First-principles data

[transition-state theory on r2SCAN+rVV10] (101) face of α-cristobalite (SiO2) bearing 4.9 NH2 per square nanometre, reaction N-H* + GaMe3 → N-GaMe2* + CH4 (first ligand exchange), cell area 1.63 nm² (remark: this method missed its lab check on barriers; the surface is metastable, as it has a lower form): lg(k/s⁻¹) for passage over the barrier from the adsorbed state at 400 °C = 3.3